DFT results

InGaZnO4 (P2/m), vacancy of In, Ga and Zn ordered in rows, charge -2, spin 1/2, on the In site with 6 O at a mean 2.19 Å, about Cs symmetry, nucleus: In with 6 O at 2.13 to 2.23 Å, 5.07 Å from the atom with the most spin, mean of 2 alike by DFT-HSE06 -> integrated spin magnetization in the atom's Voronoi volume 0.000 electrons
glassy Ga2O3, O atom (bonded to 4 Ga; 3.23 Å from the defect) at an O vacancy (charge 0; the missing O was bonded to 4 Ga; nearest metals Ga at 1.4 Å, Ga at 2.0 Å, Ga at 2.1 Å, Ga at 2.2 Å and Ga at 3.4 Å) by DFT-r2SCAN (remark: not checked against measurements; a learned potential made the glass; with the core hole its sign may differ) -> O 1s binding energy shift without final-state effects, relative to the O average in the defect-free film 0.31 eV, initial-state O 1s core-level binding energy shift relative to the same atom in the defect-free structure 0.00 eV
dissociation of adsorbed cyclo[CCCH2CH2CHCHCH2CH] into cyclo[CCCH2CH2CCHCH2CH]* and H* on Ru(0001) by harmonic transition-state theory on optB88-vdW//rev-vdW-DF2 (remark: the same calculation in rev-vdW-DF2 missed its lab check on barriers) -> log10 of the rate constant of the forward reaction in s⁻¹ at 200 °C 10.6, log10 of the rate constant of the forward reaction in s⁻¹ at 300 °C 11.1, log10 of the rate constant of the forward reaction in s⁻¹ at 400 °C 11.4, log10 of the backward rate constant in site⁻¹ s⁻¹ at 300 °C and unit coverages 8.9
gaseous SiOBr, name: bromooxosilicon by ωB97M-V//ωB97X-D3(BJ) -> ΔE_relax (cation, neutral geometry → cation geometry) -0.93 eV, energy change of the anion on relaxation from the neutral geometry -0.57 eV
ThCr2Si2-type Rh2SrAs2, crystal structure from r2SCAN by r²SCAN with spin–orbit coupling + Boltzmann transport with a constant mean free path (remark: the same calculation in r2SCAN missed its lab check; the mean Hall coefficient's sign depends on the scattering that is assumed) -> ordinary low-field Hall coefficient RH for B ∥ a at 295 K (negative for electrons) 0.662 ×10⁻¹⁰ m³/C, weak-field ordinary Hall constant at 295 K for a c-axis field (positive if hole-like) -1.66 ×10⁻¹⁰ m³/C, orientationally averaged weak-field ordinary Hall coefficient at 295 K -0.111 ×10⁻¹⁰ m³/C
amorphous InGaZnO_x (In/Ga/Zn molar ratio 1/3/2), O atom (bonded to 1 In and 2 Ga; 3.01 Å from the defect) at an O vacancy (charge +2; the missing O was bonded to 1 In, 1 Ga and 2 Zn; nearest metals In at 2.4 Å, Zn at 2.5 Å, Zn at 2.8 Å, Ga at 3.0 Å and Ga at 3.3 Å) by HSE06 on r²SCAN geometries (remark: such values missed their lab check; a learned potential made the glass) -> ¹⁷O QCC (C_Q) 4.55 MHz
quartz (SiO2) (#154), mercury at the silicon position, μ_tot(q = 0) = 0 μB, μ_tot(q = -1) = 1 μB, q = 0 in a metastable atomic configuration by DFT-r2SCAN -> generalised configuration coordinate offset ΔQ between the 0 and -1 charge states 10.34 amu^½ Å, maximum atomic displacement between charge states 0 and -1 0.60 angstrom
wurtzite GaN (#186), molybdenum at the gallium position, defects of charge +3 at 1 × 10²⁰ cm⁻³, no scattering by free electrons or holes by r²SCAN + T-matrix and Boltzmann transport (remark: this method missed its lab check on dopants that give free carriers) -> mean phonon-defect scattering rate at 1 THz (mass perturbation only) 0.0066 ns⁻¹, mean phonon-defect scattering rate at 1.5 THz (mass perturbation only) 0.036 ns⁻¹, mean phonon-defect scattering rate at 2 THz (mass perturbation only) 0.13 ns⁻¹, mean phonon-defect scattering rate at 3 THz (mass perturbation only) 1.0 ns⁻¹, mean phonon-defect scattering rate at 4 THz (mass perturbation only) 8.1 ns⁻¹, mean phonon-defect scattering rate at 6 THz (mass perturbation only) 11 ns⁻¹